First-principles data

Q: What does HSE06 give for Sb at the Zr position in baddeleyite (ZrO2) (defect charge of +1)?
A: The distance from Sb to O (the 5th nearest O) is 2.03 Å, the stretching force constant between Sb and O (the 5th nearest O) is 8.4 eV/Å², the distance from Sb to O (the 6th nearest O) is 2.08 Å, the stretching force constant between Sb and O (the 6th nearest O) is 2.9 eV/Å², the distance from Sb to O (the 7th nearest O) is 2.62 Å and the stretching force constant between Sb and O (the 7th nearest O) is -3.8 eV/Å².

Q: What does HSE06 give for Sb at the Ge position in rutile GeO2 in P42/mnm (defect charge of +1)?
A: The distance from Sb to O (the 4 nearest O) is 1.94 Å, the stretching force constant between Sb and O (the 4 nearest O) is 15.5 eV/Å², the distance from Sb to O (the 5th to 6th nearest O) is 1.95 Å and the stretching force constant between Sb and O (the 5th to 6th nearest O) is 13.1 eV/Å².

Q: What does HSE06 give for Sb at the Mg position in MgO (defect charge of +1)?
A: The distance from Sb to O (the 6 nearest O) is 2.20 Å and the stretching force constant between Sb and O (the 6 nearest O) is 3.0 eV/Å².

Q: What does PBEsol give for Sb at the Be position in wurtzite BeO (defect charge of +1)?
A: The distance from Sb to O (the 3 nearest O) is 2.02 Å, the stretching force constant between Sb and O (the 3 nearest O) is 15.2 eV/Å², the distance from Sb to O (the 4th nearest O) is 2.13 Å and the stretching force constant between Sb and O (the 4th nearest O) is 7.5 eV/Å².

Q: What does PBEsol give for Sb at the Ga position in beta-Ga2O3 (Ga_oct site, defect charge +2)?
A: The distance from Sb to O (the 3 nearest O) is 1.98 Å, the stretching force constant between Sb and O (the 3 nearest O) is 12.9 eV/Å², the distance from Sb to O (the 4th nearest O) is 2.01 Å, the stretching force constant between Sb and O (the 4th nearest O) is 10.3 eV/Å², the distance from Sb to O (the 5th to 6th nearest O) is 2.03 Å and the stretching force constant between Sb and O (the 5th to 6th nearest O) is 8.3 eV/Å².

Task: estimate the r2SCAN result for Sb at the Zn position in ZnO (defect charge of +1).
Answer: distance from Sb to O (the nearest O) 2.04 Å, stretching force constant between Sb and O (the nearest O) 11.2 eV/Å², distance from Sb to O (the 2nd to 3rd nearest O) 2.12 Å, stretching force constant between Sb and O (the 2nd to 3rd nearest O) 7.1 eV/Å², distance from Sb to O (the 4th nearest O) 2.14 Å and stretching force constant between Sb and O (the 4th nearest O) 6.2 eV/Å²